Calculated properties

formula & symmetry & system & method & result \\
\hline
orthorhombic MoW$_2$Si$_6$ & No. 21 & (010) biaxial strain, ε = -0.5% & PBEsol & calculated band gap 0.0 eV \\
monoclinic PtHf$_3$Si$_4$ & No. 6 & - & PBEsol & density 10.66 g/cm³; mean distance to the nearest neighbour 2.578 Å; lattice constant a 5.305 Å; lattice constant b 3.688 Å; lattice constant c 6.770 Å; β of the conventional cell 97.51 ° \\